First-principles data

When monoclinic CrWN2 (space group Cm) ((001) biaxial strain, ε = -0.75%) is calculated with TM, the density of states within about 0.4 eV of the Fermi level is 0.424 states/eV per atom and the largest spin moment on one atom is 2.317 μB. We ran r2SCAN+D3(BJ) on trigonal ordered SnVS0.5Te3.5 (space group P3m1) and found that its density of states within about 0.4 eV of the Fermi level is 0.501 states/eV per atom, its spin polarisation near the Fermi level is 22.26 % and its largest spin moment on one atom is 1.410 μB. When In6AlSb3As4 (space group R3m) is calculated with DFT (PBEsol) (remark: doubtful), the density of states within about 0.4 eV of the Fermi level is 0.496 states/eV per atom. When trigonal Sc2GeTe (space group P-3m1) is calculated with DFT (PBEsol), the density of states within about 0.4 eV of the Fermi level is 0.645 states/eV per atom and the energy relative to the P63/mmc order is 139.8 meV/atom. When trigonal V2Ni12Si7 (space group P-3) (at the lattice parameters of Hf2Ni12Si7) is calculated with HSEsol, the density of states within about 0.4 eV of the Fermi level is 0.260 states/eV per atom, the spin polarisation near the Fermi level is -40.32 % and the largest spin moment on one atom is 2.447 μB. We ran r2SCAN meta-GGA on zeta phase FeZn13 ((001) biaxial strain, ε = -1.2%) and found that its density of states within about 0.4 eV of the Fermi level is 0.272 states/eV per atom and its mean in-plane stress, positive in tension is -2.383 GPa. We ran vdW-DF-cx on tetragonal Rh4CuZnGa2 (space group I4mm) and found that its density of states within about 0.4 eV of the Fermi level is 0.621 states/eV per atom. When CaMnRuGe2 (space group I-4m2) (spins parallel) is calculated with DFT (PBEsol), the density of states within about 0.4 eV of the Fermi level is 0.511 states/eV per atom, the spin polarisation near the Fermi level is -9.83 % and the largest spin moment on one atom is 2.701 μB. We ran r2SCAN meta-GGA on orthorhombic Hf6Zn4CdSi (space group Cmmm) and found that its density of states within about 0.4 eV of the Fermi level is 0.670 states/eV per atom, its shear modulus (Hill average) is 39.38 GPa, its Young's modulus (Hill average) is 106.3 GPa, its Poisson's ratio (Hill average) is 0.349, its longitudinal speed of sound in a polycrystal is 3.882 km/s and its transverse speed of sound in a polycrystal is 1.869 km/s. When Fe2Co2Cu5Au3 (space group Cm) (-1% biaxial strain in the (001) plane) is calculated with DFT (PBEsol), the density of states within about 0.4 eV of the Fermi level is 0.644 states/eV per atom, the spin polarisation near the Fermi level is -52.23 %, the largest spin moment on one atom is 2.766 μB, the energy relative to the unstrained cell is 1.472 meV/atom and the mean in-plane stress, positive in tension is -1.964 GPa. We ran DFT (PBEsol) on La4Sn3 (space group R-3) (on the lattice of La4Zn3) and found that its density of states within about 0.4 eV of the Fermi level is 0.768 states/eV per atom, its shear modulus (Hill average) is 30.90 GPa, its Young's modulus (Hill average) is 83.42 GPa, its elastic constant C11 is 156.0 GPa, its elastic constant C12 is 73.59 GPa and its elastic constant C13 is 57.32 GPa. We ran TM on orthorhombic MgAg2TeSe4 (space group Imma) (under biaxial strain of +1% in the (010) plane, other dimensions fixed) (remark: doubtful: the k-mesh, or the interpolation on it, may be too coarse) and found that its density of states within about 0.4 eV of the Fermi level is 0.315 states/eV per atom. When Ti5NbIr6 (space group Immm) is calculated with DFT-LDA, the density of states within about 0.4 eV of the Fermi level is 0.628 states/eV per atom. When Sc8Si2N2Se3S (space group C2/m) is calculated with BEEF-vdW, the density of states within about 0.4 eV of the Fermi level is 0.341 states/eV per atom. We ran HSE06 hybrid DFT on orthorhombic Be8HfNb3 (space group Fmmm) and found that its density of states within about 0.4 eV of the Fermi level is 0.302 states/eV per atom. When PtPd2Ga (space group Fmmm) is calculated with r2SCAN meta-GGA, the density of states within about 0.4 eV of the Fermi level is 0.551 states/eV per atom. We ran HSE06 hybrid DFT on orthorhombic Ir3Fe (space group Cmcm) and found that its density of states within about 0.4 eV of the Fermi level is 0.492 states/eV per atom and its largest spin moment on one atom is 3.562 μB. We ran BEEF-vdW on Sc6CoNi (space group Fmmm) and found that its density of states within about 0.4 eV of the Fermi level is 1.386 states/eV per atom. When rhombohedral MgSc3Ru6Ni2 (space group R3m) (at the lattice parameters of YSc3Ru6Ni2) is calculated with SOGGA11, the density of states within about 0.4 eV of the Fermi level is 0.945 states/eV per atom. When HfTi2Zn2Al2 (space group C2/m) (+2.25% biaxial strain in the (001) plane) is calculated with r2SCAN meta-GGA (remark: doubtful: the average over energy may be far from the value at the Fermi level itself, and can even change the other way), the density of states within about 0.4 eV of the Fermi level is 0.702 states/eV per atom. We ran r2SCAN+rVV10 on monoclinic Y2FeCoGe4 (space group C2) (Amm2 atomic arrangement) and found that its density of states within about 0.4 eV of the Fermi level is 0.693 states/eV per atom. We ran TASK on monoclinic Sr2ZrBiO6 (space group P2_1/c) and found that its density of states within about 0.4 eV of the Fermi level is 0.201 states/eV per atom. We ran HSE06 hybrid DFT on trigonal Cd6SSe4Te (space group P3m1) and found that its density of states within about 0.4 eV of the Fermi level is 0.082 states/eV per atom. We ran DFT (PBEsol) on monoclinic Rh4NiAgAl6 (space group C2/m) and found that its density of states within about 0.4 eV of the Fermi level is 0.397 states/eV per atom, its shear modulus (Hill average) is 59.26 GPa, its Young's modulus (Hill average) is 160.5 GPa, its Poisson's ratio (Hill average) is 0.354, its longitudinal speed of sound in a polycrystal is 5.857 km/s and its transverse speed of sound in a polycrystal is 2.783 km/s. When hexagonal Cr4MoN3 (space group P6_3/mmc) is calculated with AM05+SOC, the density of states within about 0.4 eV of the Fermi level is 0.917 states/eV per atom, the largest spin moment on one atom is 2.258 μB and the largest orbital moment on one atom, in size is 0.021 μB. We ran HSE06 hybrid DFT on trigonal Hf4SnS8Te2 (space group P3m1) and found that its density of states within about 0.4 eV of the Fermi level is 0.227 states/eV per atom. We ran vdW-DF3-opt1 on orthorhombic Ti3Ni4Ge4 (space group Immm) ((001) biaxial strain, ε = +0.5%) and found that its density of states within about 0.4 eV of the Fermi level is 0.608 states/eV per atom, its energy relative to the unstrained cell is 0.540 meV/atom and its mean in-plane stress, positive in tension is 1.592 GPa. We ran r2SCAN meta-GGA on Cu3InSb2 (space group Cmcm) and found that its density of states within about 0.4 eV of the Fermi level is 0.357 states/eV per atom. When Ba5SrLa2Sn8 (space group I4/mmm) is calculated with HSE06 hybrid DFT, the density of states within about 0.4 eV of the Fermi level is 0.464 states/eV per atom. When orthorhombic TiNb11 (space group Cmmm) is calculated with HSE06 hybrid DFT, the density of states within about 0.4 eV of the Fermi level is 1.181 states/eV per atom. When monoclinic B6N3As2Sb (space group Cm) is calculated with SOGGA, the density of states within about 0.4 eV of the Fermi level is 0.093 states/eV per atom. We ran DFT (PBEsol) on cubic PtFe15 (space group Pm-3m) and found that its density of states within about 0.4 eV of the Fermi level is 0.903 states/eV per atom, its spin polarisation near the Fermi level is 16.40 % and its largest spin moment on one atom is 2.361 μB.